Computed values

Calculations on the 4H-SiC–a-TiO1.71N0.19 interface with dielectric-dependent PBE0 (remark: a learned potential made the glass) yield a calculated insulator band gap of 3.911 eV.